Calculated properties

trigonal Br2 Ge1 La2 in P-3m1, #164 / r2SCAN+rVV10 / density 5.09 g/cm³ / E_hull (compound itself excluded from the hull) -6 meV per atom / E_coh per atom 4.83 eV atom⁻¹
orthorhombic Ga1 Hg1 Mn2 Pt4 in Cmmm, #65 / GGA-PBE / density 15.34 g/cm³ / E_hull (compound itself excluded from the hull) 104 meV per atom / E_coh per atom 4.44 eV atom⁻¹ / electronic density of states at the Fermi level N(EF) 0.27 per eV per atom
cubic B3 Li1 N6 Sr4 in Im-3m, #229 / r²SCAN / density 3.81 g/cm³ / E_hull (compound itself excluded from the hull) -39 meV per atom / E_coh per atom 5.28 eV atom⁻¹ [experiment: density 3.797 g/cm³ (cubic, X-ray density)]
tetragonal Br5 Ce1 I2 Pr2 in I4/mmm, #139 / r2SCAN+U / density 5.47 g/cm³ / electronic density of states at the Fermi level N(EF) 0.369 per eV per atom
Sc3V2F15 in Pm / r2SCAN+U / density 2.68 g/cm³
cubic Hf2 Ir1 Tc1 in Fm-3m, #225 / r²SCAN / density 15.72 g/cm³ / E_hull (compound itself excluded from the hull) -102 meV per atom / E_coh per atom 7.50 eV atom⁻¹ / electronic density of states at the Fermi level N(EF) 0.15 per eV per atom
Cu7O8 in Immm / r²SCAN / density 5.21 g/cm³ / E_hull (compound itself excluded from the hull) 58 meV per atom / E_coh per atom 3.99 eV atom⁻¹ / electronic density of states at the Fermi level N(EF) 0.30 per eV per atom
cubic Cu1 Rh1 Zn2 in Fm-3m, #225 / r²SCAN / density 9.56 g/cm³ / E_coh per atom 3.38 eV atom⁻¹ / electronic density of states at the Fermi level N(EF) 0.39 per eV per atom
tetragonal Ga1 Te2 Tl1 in I4/mcm, #140 / r2SCAN+rVV10 / density 7.18 g/cm³ / E_hull (compound itself excluded from the hull) -75 meV per atom / E_coh per atom 3.04 eV atom⁻¹
cubic Si2 Tc1 in Fm-3m, #225 / r²SCAN / density 5.55 g/cm³ / E_hull (compound itself excluded from the hull) 576 meV per atom / E_coh per atom 5.15 eV atom⁻¹ / electronic density of states at the Fermi level N(EF) 0.78 per eV per atom
tetragonal Br2 Cl4 Cs2 Sn1 in I4/mmm, #139 / r2SCAN+rVV10 / density 3.98 g/cm³ / E_hull (compound itself excluded from the hull) 4 meV per atom / E_coh per atom 3.21 eV atom⁻¹
CoTiAs2O6 in I-42d / r2SCAN+U / density 4.01 g/cm³
orthorhombic Ir1 La1 Os1 Si1 in Cmcm, #63 / r²SCAN / density 11.92 g/cm³ / E_coh per atom 6.73 eV atom⁻¹ / electronic density of states at the Fermi level N(EF) 0.47 per eV per atom
cubic Al1 Mg1 Pd2 in Fm-3m, #225 / GGA-PBE / density 7.20 g/cm³ / E_coh per atom 3.91 eV atom⁻¹ / electronic density of states at the Fermi level N(EF) 0.38 per eV per atom
monoclinic Mn1 P1 S3 in C2/m, #12 / r2SCAN+rVV10 / density 2.96 g/cm³ / E_hull (compound itself excluded from the hull) -89 meV per atom / E_coh per atom 3.92 eV atom⁻¹
rhombohedral Eu1 H1 O2 in R-3m, #166 / r²SCAN / density 6.20 g/cm³ / E_hull (compound itself excluded from the hull) 28 meV per atom / E_coh per atom 4.92 eV atom⁻¹
tetragonal As1 Be1 Na1 in P4/nmm, #129 / r²SCAN / density 3.44 g/cm³ / E_hull (compound itself excluded from the hull) 25 meV per atom / E_coh per atom 3.09 eV atom⁻¹ [experiment: As1 Be1 Na1 (Ni2In type, P63/mmc): density 3.16 g/cm³ (directly measured density)]
orthorhombic As3 Ge1 Mn4 in Pmm2, #25 / r²SCAN / density 6.29 g/cm³ / E_hull (compound itself excluded from the hull) 5 meV per atom / E_coh per atom 3.54 eV atom⁻¹ / electronic density of states at the Fermi level N(EF) 0.40 per eV per atom
rhombohedral Na2 Ni1 O6 Rh1 in R3, #146 / r2SCAN+U / density 4.40 g/cm³ / E_hull (compound itself excluded from the hull) 94 meV per atom
orthorhombic B4 Sc1 Ta2 in Immm, #71 / GGA-PBE / density 9.99 g/cm³ / E_hull (compound itself excluded from the hull) -13 meV per atom / E_coh per atom 7.33 eV atom⁻¹ / electronic density of states at the Fermi level N(EF) 0.21 per eV per atom
Ba2O in Ibam / GGA-PBE / density 3.26 g/cm³ / E_coh per atom 4.02 eV atom⁻¹ / electronic density of states at the Fermi level N(EF) 0.83 per eV per atom
NaAuC2 in P4/mmm / r²SCAN / density 5.60 g/cm³ / E_hull (compound itself excluded from the hull) 367 meV per atom / E_coh per atom 4.74 eV atom⁻¹
cubic K1 Na2 P1 in Fm-3m, #225 / r²SCAN / density 2.10 g/cm³ / E_hull (compound itself excluded from the hull) 25 meV per atom / E_coh per atom 2.02 eV atom⁻¹
Be2(BO3)F in R-3c / r²SCAN / density 2.24 g/cm³ / E_hull (compound itself excluded from the hull) -73 meV per atom / E_coh per atom 6.32 eV atom⁻¹
tetragonal Bi1 Mg1 Pd5 in P4/mmm, #123 / r²SCAN / density 10.41 g/cm³ / E_hull (compound itself excluded from the hull) -3 meV per atom / E_coh per atom 3.89 eV atom⁻¹ / electronic density of states at the Fermi level N(EF) 0.35 per eV per atom
SrRuO4 in I41/a / GGA-PBE / density 4.62 g/cm³ / E_hull (compound itself excluded from the hull) -41 meV per atom / E_coh per atom 5.12 eV atom⁻¹
monoclinic F1 O4 Th1 V1 in P21/c, #14 / r²SCAN / density 6.03 g/cm³ / E_hull (compound itself excluded from the hull) 10 meV per atom / E_coh per atom 6.70 eV atom⁻¹
rhombohedral Co1 F6 Na3 in R-3, #148 / r2SCAN+U / density 3.05 g/cm³ / E_hull (compound itself excluded from the hull) -30 meV per atom
rhombohedral ordered In0.5Al0.5Sb in R3m, #160 / r²SCAN / density 4.97 g/cm³ / E_hull (compound itself excluded from the hull) 17 meV per atom / E_coh per atom 3.01 eV atom⁻¹
orthorhombic Pd1 S1 Se1 in P212121, #19 / rev-vdW-DF2 / density 5.88 g/cm³ / E_hull (compound itself excluded from the hull) 32 meV per atom
PbF2 in P4/nmm / GGA-PBE / density 8.28 g/cm³ / E_hull (compound itself excluded from the hull) 60 meV per atom / E_coh per atom 4.06 eV atom⁻¹ [experiment: PbF2 (phase not stated): density 8.24 g/cm³ (293 K, one of two values), cohesive energy 3.51 eV per atom (heats of formation)]
hexagonal Co1 Ni1 in P63/mmc, #194 / GGA-PBE / density 8.96 g/cm³ / E_hull (compound itself excluded from the hull) 28 meV per atom / E_coh per atom 4.88 eV atom⁻¹ / electronic density of states at the Fermi level N(EF) 1.19 per eV per atom